Calculated properties

crystal	space group	case	theory	computed bandgap [eV]
orthorhombic Ga5As2Sb3	Imm2	(100)-oriented surface, thickness t = 6.3 Å	WC	0.21